Calculated properties

## La2Y3PdPt in P-1, (001) in-plane biaxial strain of +1.5%
N12 results
density of states within about 0.4 eV of the Fermi level: 1.372 states/eV per atom

## Zr3PtPdNiAl3 in P-62c
TM results
density of states within about 0.4 eV of the Fermi level: 0.486 states/eV per atom

## HfZr2Pt4Ge2Si2 in Immm
DFT (r2SCAN) results
density of states within about 0.4 eV of the Fermi level: 0.274 states/eV per atom
shear modulus (Hill average): 84.90 GPa
Young's modulus (Hill average): 221.8 GPa
Poisson's ratio (Hill average): 0.306
longitudinal speed of sound in a polycrystal: 4.987 km/s
transverse speed of sound in a polycrystal: 2.637 km/s

## TiRuPtZn in F-43m
DFT (PBEsol) results
density of states within about 0.4 eV of the Fermi level: 0.210 states/eV per atom
highest zone-centre vibration of the computed cell: 315.7 cm⁻¹